formula	space group	theory	ΔH_f [eV/atom]
tetragonal SrAl4	I4/mmm	r2SCAN	-0.26
RhPtIn4	P4/mmm	r2SCAN	-0.50
rhombohedral NaZnHSe	R-3m	r2SCAN	-0.71
tetragonal Y5Rh4Si10	P4/mbm	r2SCAN	-0.91